Calculated properties

compound; space group; system; method; result
ruthenium aluminide; Pm-3m, cubic; I at a vacancy trap on the Ru sublattice, I with 7 Ru and 7 Al neighbors, one Al leaving its site to form the antisite Al_Ru; r2SCAN; "energy quantum of the softest of the three localised iodine vibrations with the host held fixed 24 meV; I LVM energy (middle of 3 modes, fixed host) 25 meV; highest of the three localised-mode energies of iodine (frozen host) 25 meV"
titanium disilicide; Cmcm, orthorhombic; diffusion of interstitial I, ground state I on an Si site with that Si atom ejected, highest saddle for diffusion in the (010) plane, I coordinated by 2 Ti and 8 Si, host Si relaxed off lattice sites; r2SCAN; "ħω of I (softer of two modes perpendicular to the path, fixed host) 15 meV; ħω of I (stiffer of two modes perpendicular to the path, fixed host) 28 meV"